Calculated properties

CdPb4S3Se2 in R3m by DFT (LDA) → hole effective mass mh* harmonically averaged over directions 0.227 m0
BiLa2O4Te2Y in Amm2 by DFT (r2SCAN) → computed direct band gap 1.734 eV